[LAK on r2SCAN geometries] InGaZnO4 in the amorphous state, In atom (neighbours O at 2.08, 2.08, 2.09, 2.12 and 2.28 Å; nearest metal Ga at 3.00 Å; 2.53 Å from the defect) at an O vacancy holding two H (charge +1; as two H on metals; the missing O was bonded to 3 In and 1 Zn; nearest metals Zn at 1.7 Å, In at 2.3 Å, In at 2.3 Å, In at 2.5 Å and Zn at 3.0 Å) (remark: a learned potential made the glass; the structure isn't a minimum in HSE06; the isotropic part lacks core polarization; this form is never the stable one in HSE06): ¹¹⁵In isotropic hyperfine coupling constant = -27.7 MHz, principal hyperfine parameter Aii of ¹¹⁵In (smallest in magnitude) = -24.2 MHz, principal hyperfine parameter Aii of ¹¹⁵In (second largest in magnitude) = -29.0 MHz, principal hyperfine parameter Aii of ¹¹⁵In (largest in magnitude) = -29.8 MHz